Calculated properties

| Compound | Case | Theory | Remark | Result |
|---|---|---|---|---|
| reaction Al(CH3)3* → Al(CH3)2* + CH3* on Al/Co-terminated CoAl(110) precovered with 6.6 CH3 per nm² | supercell area of 0.91 nm² | RPBE//rev-vdW-DF2 | the layer rearranges into a higher form than its reference, and a lower one may exist; only an estimate, as no saddle converged; DFT didn't follow the whole path | saddle-point energy with respect to the gaseous reactant 3.20 eV |
| splitting of surface-bound NiCl2 into surface-bound NiCl and Cl on the Al/Ni-terminated (110) face of NiAl already carrying 7.5 CH3 adsorbates per square nanometer | supercell area of 0.94 nm² | rev-vdW-DF2 | this method missed its lab check on clean surfaces' barriers; the layer has a lower arrangement that the search missed; the saddle has no imaginary mode on a rigid slab; the layer rearranges into a higher form than its reference, and a lower one may exist; the barrier may be too low, as DFT didn't follow the whole path | saddle-point energy with respect to the gaseous reactant -1.89 eV; transition-state destabilisation relative to the clean surface, both energies referenced to the gas (positive = less stable) 0.98 eV |
| the reaction AlH3(N(CH3)3)* → AlH3* + N(CH3)3* on Al-terminated γ-TiAl(110) precovered with 8.8 CH3 per nm² | 1.37 nm² cell | rev-vdW-DF2 | this method missed its lab check on clean surfaces' barriers; the surface itself rearranges; counts from the reactant's rearranged layer; the search may have missed a lower arrangement of the layer; may include a further rebuilding of the surface; the layer is metastable; only an estimate, as no saddle converged | saddle-point energy with respect to the gaseous reactant -0.80 eV; transition-state destabilisation relative to the clean surface, both energies referenced to the gas (positive = less stable) 0.08 eV |
| reaction AlH(CH3)2* → Al(CH3)2* + H* on Al-terminated Al3Ta(110) precovered with 8.6 CH3O per nm² | supercell area of 1.4 nm² | rev-vdW-DF2 | this method missed its lab check on clean surfaces' barriers; the layer has a lower arrangement that the search missed; the surface itself rearranges; the layer rearranges into a higher form than its reference, and a lower one may exist; the barrier may be too low, as DFT didn't follow the whole path; any barrier to entering the layer is left out | saddle-point energy with respect to the gaseous reactant -0.01 eV |
| dissociation of adsorbed H2O to adsorbed OH and H on Ru(10-15) with 1.8 preadsorbed acetylacetonate ligands per nm² | 1.69 nm² cell, acac: acetylacetonate | r²SCAN+rVV10//rev-vdW-DF2 | the same calculation in rev-vdW-DF2 missed its lab check on clean surfaces' barriers; any barrier to entering the layer is left out | saddle-point energy with respect to the gaseous reactant -0.24 eV |
| reaction Rh(EtCp)(cod)* → Rh(cod)* + (EtCp)* on Rh(211) precovered with 1.1 (EtCp) per nm² | 1.78 nm² cell, cod: 1,5-cyclooctadiene | RPBE//rev-vdW-DF2 | - | saddle-point energy with respect to the gaseous reactant 1.50 eV |
| reaction CoCl2* → CoCl* + Cl* on Si-terminated CoSi2(111) precovered with 5.4 CH3 per nm² | supercell area of 1.12 nm² | rev-vdW-DF2 | this method missed its lab check on clean surfaces' barriers; the saddle has no imaginary mode on a rigid slab; the surface itself rearranges | saddle-point energy with respect to the gaseous reactant -3.43 eV; transition-state destabilisation relative to the clean surface, both energies referenced to the gas (positive = less stable) -0.12 eV |
| reaction Co(tmeda)Cl2* → Co(CH3N(CH2)CH2CH2N(CH3)CH3)Cl2* + H* on Co/Si-terminated CoSi(100) precovered with 10.2 H per nm² | 1.56 nm² cell, tmeda: tetramethylethylenediamine | RPBE//rev-vdW-DF2 | - | saddle-point energy with respect to the gaseous reactant 3.15 eV |
| reaction AlH3(N(CH3)3)* → AlH3* + N(CH3)3* on Al-terminated Al3Ti(110) precovered with 15.0 F per nm² | supercell area of 1.4 nm² | RPBE//rev-vdW-DF2 | the surface itself rearranges; counts from the reactant's rearranged layer; may include a further rebuilding of the surface | saddle-point energy with respect to the gaseous reactant 1.37 eV |
| the reaction H2O* → OH* + H* on Mo(321) precovered with 9.0 CO per nm² | 1.11 nm² cell | RPBE//rev-vdW-DF2 | the layer has a lower arrangement that the search missed; the layer rearranges into a higher form than its reference, and a lower one may exist; the search may have missed a lower arrangement of the layer; any barrier to entering the layer is left out | saddle-point energy with respect to the gaseous reactant 0.54 eV |
| CH3CH2I* → C2H5* + I* on Ir(111) precovered with 4.8 I/nm² | supercell area of 1.03 nm² | r²SCAN+rVV10//rev-vdW-DF2 | the same calculation in rev-vdW-DF2 missed its lab check on clean surfaces' barriers; any barrier to entering the layer is left out; further bonds break past the saddle | saddle-point energy with respect to the gaseous reactant -0.42 eV |
| reaction Al(CH3CH(CH2)CH3)3* → Al(CH3CH(CH2)CH3)2* + CH3CH(CH2)CH3* on Al-terminated θ-CuAl2(001) precovered with 5.5 I per nm² | supercell area of 1.83 nm² | r²SCAN+rVV10//rev-vdW-DF2 | the same calculation in rev-vdW-DF2 missed its lab check on clean surfaces' barriers; the surface itself rearranges; the layer rearranges into a higher form than its reference, and a lower one may exist; the search may have missed a lower arrangement of the layer; only an estimate, as no saddle converged | saddle-point energy with respect to the gaseous reactant 0.08 eV |
| decomposition of SiH2I2* to SiH2I* + I* over silicon-terminated tetragonal MoSi2(112) with preadsorbed chlorine (8.1 atoms/nm²) | supercell area of 1.24 nm² | optB88-vdW//rev-vdW-DF2 | the same calculation in rev-vdW-DF2 missed its lab check on clean surfaces' barriers; the layer has a lower arrangement that the search missed; the surface itself rearranges; the layer rearranges into a higher form than its reference, and a lower one may exist; may include a further rebuilding of the surface; the barrier may be too low, as DFT didn't follow the whole path | saddle-point energy with respect to the gaseous reactant 1.66 eV |
| transfer of one chlorine atom from Al(CH3)2Cl* to the surface, leaving Al(CH3)2*, on I-modified Al3Sc(111) (Al/Sc-terminated, 5.2 preadsorbed I/nm²) | supercell area of 1.16 nm² | optB88-vdW//rev-vdW-DF2 | the same calculation in rev-vdW-DF2 missed its lab check on clean surfaces' barriers; the saddle has no imaginary mode on a rigid slab; any barrier to entering the layer is left out | saddle-point energy with respect to the gaseous reactant -0.62 eV |
| reaction Rh(CH2CHCH2)(CO)2* → Rh(CH2CCH2)(CO)2* + H* on Si-terminated MnP-type RhSi(011) (axes b < a < c) precovered with 12.6 H per nm² | supercell area of 1.58 nm² | RPBE//rev-vdW-DF2 | the layer rearranges into a higher form than its reference, and a lower one may exist; the barrier may be too low, as DFT didn't follow the whole path | saddle-point energy with respect to the gaseous reactant 2.29 eV; transition-state destabilisation relative to the clean surface, both energies referenced to the gas (positive = less stable) 1.60 eV |
| fluorine transfer to the surface (SiF4* → SiF3* + F*) on tetragonal WSi2(112) with Si termination and an initial Si adatom density of 14.5 nm⁻² | supercell area of 1.24 nm² | rev-vdW-DF2 | this method missed its lab check on clean surfaces' barriers; the barrier may be far too high, as the path may not begin at the reactant's lowest pose; the search may have missed a lower arrangement of the layer; DFT didn't follow the whole path | saddle-point energy with respect to the gaseous reactant 0.46 eV; transition-state destabilisation relative to the clean surface, both energies referenced to the gas (positive = less stable) -0.21 eV |
| the reaction NbBr5* → NbBr4* + Br* on Si-terminated NbSi2(10-12) precovered with 5.2 I per nm² | 1.53 nm² cell | optB88-vdW//rev-vdW-DF2 | the same calculation in rev-vdW-DF2 missed its lab check on clean surfaces' barriers; the saddle has no imaginary mode on a rigid slab; the surface itself rearranges; the layer rearranges into a higher form than its reference, and a lower one may exist | saddle-point energy with respect to the gaseous reactant 0.51 eV |
| elementary step CH4* → CH3* + H* at the Si/Ti-terminated (0001) surface of Ti5Si3 | - | RPBE//rev-vdW-DF2 | the program warned about an electronic state | saddle-point energy with respect to the gaseous reactant 0.94 eV |
| Cl transfer to the surface (SiCl4* → SiCl3* + Cl*) on the Si-terminated TaSi2(10-12) slab with a preadsorbed F layer of 15.7 atoms nm⁻² | supercell area of 1.53 nm² | optB88-vdW//rev-vdW-DF2 | the same calculation in rev-vdW-DF2 missed its lab check on clean surfaces' barriers; the layer has a lower arrangement that the search missed; the barrier may be far too high, as the path may not begin at the reactant's lowest pose; the surface itself rearranges; counts from the reactant's rearranged layer; the top may be too high, as its layer is in a higher form than the reactant's; the search may have missed a lower arrangement of the layer; may include a further rebuilding of the surface | saddle-point energy with respect to the gaseous reactant 1.55 eV |
| RuF5* → RuF4* + F* on Al-terminated RuAl(100) with 14.9 Al/nm² preadsorbed | supercell area of 1.07 nm² | r²SCAN+rVV10//rev-vdW-DF2 | the same calculation in rev-vdW-DF2 missed its lab check on clean surfaces' barriers; the surface itself rearranges; the layer is metastable; further bonds break past the saddle | saddle-point energy with respect to the gaseous reactant -7.95 eV; transition-state destabilisation relative to the clean surface, both energies referenced to the gas (positive = less stable) 0.54 eV |
| elementary step cyclo[CH(CH3)CH2CH2CH2CH2]* → cyclo[C(CH3)CH2CH2CH2CH2]* + H* on ScSi(010) (Sc/Si termination, lattice parameters c < a < b) | - | RPBE//rev-vdW-DF2 | - | saddle-point energy with respect to the gaseous reactant 1.62 eV |
| SiH2Cl2(ads) → SiHCl2(ads) + H(ads) on Si-terminated IrSi(011), axes b < a < c, at an F precoverage of 5.1 nm⁻² | supercell area of 1.57 nm² | optB88-vdW//rev-vdW-DF2 | the same calculation in rev-vdW-DF2 missed its lab check on clean surfaces' barriers; any barrier to entering the layer is left out | saddle-point energy with respect to the gaseous reactant -0.56 eV |
| the reaction Ni(CH2CHCH2)(Cp)* → Ni(Cp)* + CH2CHCH2* on Ni-terminated δ-Ni2Si(100) (axes b < a < c) precovered with 3.8 Cl per nm² | 1.05 nm² cell | rev-vdW-DF2 | this method missed its lab check on clean surfaces' barriers; the barrier may be too high, as the path starts above the reactants' lowest state; the layer rearranges into a higher form than its reference, and a lower one may exist | saddle-point energy with respect to the gaseous reactant -1.80 eV |
| reaction Al(CH3)2Cl* → Al(CH3)Cl* + CH3* on Al/Rh-terminated RhAl(110) precovered with 5.9 Cl per nm² | supercell area of 1.01 nm² | RPBE//rev-vdW-DF2 | the barrier may be too high, as the path starts above the reactants' lowest state; the layer rearranges into a higher form than its reference, and a lower one may exist | saddle-point energy with respect to the gaseous reactant 1.00 eV; transition-state destabilisation relative to the clean surface, both energies referenced to the gas (positive = less stable) 1.54 eV |